DFT results

## monoclinic SnGe₂Si₃N₈ (C2, monoclinic), (001) in-plane biaxial strain of -2.4%, no out-of-plane cell relaxation
DFT (PBE) results
calculated bandgap: 2.3 eV

## hexagonal yttrium scandate (P6₃/mmc, hexagonal), (0001)-plane biaxial strain: +3%
DFT (PBE) results
calculated bandgap: 3.2 eV
measured: YScO3 (amorphous): band gap 6.0 eV (film)

## rhombohedral ScInBi₂O₆ (R3, rhombohedral)
HSE03 results
calculated bandgap: 3.9 eV

## HfZr2SiO8 (I-4)
r2SCAN meta-GGA results
calculated bandgap: 4.7 eV

## TiAl (P-6m2), -3% biaxial strain in the (0001) plane, other dimensions held
DFT (PBEsol) results
calculated bandgap: 0.0 eV
measured: unstrained TiAl (phase not stated): band gap 0 eV (metallic, no gap)

## PbSnGe2 (P3m1)
r2SCAN meta-GGA results
calculated bandgap: 0.0 eV

## CoSi2 (Cmce)
DFT (PBEsol) results
calculated bandgap: 0.0 eV

## K2NiF4 (I4/mmm), +3.38% shear strain between [100] and [001]
MS2 results
calculated bandgap: 3.3 eV

## rhombohedral RbTlO₂ (R3̄m, rhombohedral)
HSE06@PBE results
calculated bandgap: 2.1 eV

## monoclinic TiTa₃Nb₂C₃ (Cm, monoclinic), (001) in-plane biaxial strain of +2%, no out-of-plane cell relaxation
DFT (PBEsol) results
calculated bandgap: 0.0 eV

## rutile tin dioxide (P4₂/mnm, tetragonal)
HSEsol results
calculated bandgap: 2.7 eV
measured: band gap 3.7 eV (rutile)

## ThCo2H2 (P6/mmm)
optB86b-vdW results
calculated bandgap: 0.0 eV

## orthorhombic HfGe₂TiO₈ (Pmm2, orthorhombic), +1% uniaxial deformation along [010]
PBE+D3(BJ) results
calculated bandgap: 2.1 eV

## BiSb5Te9, sheet, +2% uniaxial strain along a shortest lattice vector
WC results
calculated bandgap: 0.6 eV

## orthorhombic HfTa₂ZrSi₄ (Pmm2, orthorhombic), (001)-plane biaxial strain: -2%
DFT (PBE) results
calculated bandgap: 0.0 eV

## trigonal Al₄Te₂SeS (P3m1, trigonal), (0001)-plane biaxial strain: +0.8%
GW (G0W0 from PBEsol) results
calculated bandgap: 1.5 eV